First-principles data

Crystal, Case, Method, Remark, "Average reaction energy per adsorbate (uncoated surface and gas as reference, negative = favourable) [eV]", Area-normalized reaction energy with respect to the uncoated substrate and the vapor (negative values favorable) [eV/nm²]
bare Cu(100), "ordered monolayer of the amine C18H39N (R-NH2 → RNH2*, R = octadecyl), 5.26 molecules per nm², 2 per cell", rev-vdW-DF2, not checked against measurements; not every molecule is bonded to the surface, -2.11, -11.1